DFT results

Se₂Ti₃ [#139], atomically thin sheet, 1-layer-thick film
functional: mBEEF
theoretical band gap: 0.00 eV

Au₂BaMgZn, slab cut parallel to the (100) plane, roughly 9 Å in thickness, outermost Au sites occupied by Pd
functional: HISS
theoretical band gap: 0.00 eV

Ba₂HfSe₄ [#139], (100) facet, 10.2 Å thick film
functional: HSE06
theoretical band gap: 1.98 eV

In2TiF6 [C2/m]
functional: HSE06
theoretical band gap: 2.22 eV

C₃Si₂Zr [#8]
functional: HSE06
theoretical band gap: 1.15 eV

CaAg2TeSe4 [Imma], (110) surface, 8.5 Å film
functional: HSE06
theoretical band gap: 0.48 eV

La₄OZn₂ [#139], (001) facet, 7.3 Å thick film
functional: HSE06
theoretical band gap: 0.00 eV

ILaPt [#164], atomically thin sheet, 2 monolayers
functional: r2SCAN+D3(BJ)
theoretical band gap: 1.38 eV

Mn2Fe5Al [I4/mmm]
functional: PBEsol+SOC
theoretical band gap: 0.00 eV

Br₄CaTl₂ [#12]
functional: r2SCAN+SOC
theoretical band gap: 3.51 eV

GeTe₂ [#122], (110) facet, 12.3 Å thick film
functional: HSEsol+SOC
theoretical band gap: 0.00 eV
measured: GeTe2 (phase not stated): optical gap 0.81 eV (film, annealed at 160 °C, partly crystallised, Tauc plot)

BaCu₂Sb₂Se₆ [#2]
functional: HISS
theoretical band gap: 1.55 eV